Computed values

Mg on Ga's site next to S on O's site in beta-Ga2O3 in C2/m (charge +3, at a 6-fold site of Ga and a 3-fold site of O, C1 symmetry) was studied in RPBE at r2SCAN's lattice, where its mean S–O distance (defect S to 2 O neighbours) equals 1.621 Å.